r²SCAN with HSE06 band edges predicts that an aluminum-for-germanium substitution in tetragonal Ge1 Li2 S4 Sr1 (I-42m) has a (0/−) CTL above the VBM of 0.68 eV and a (0/−) CTL below the CBM of 2.56 eV.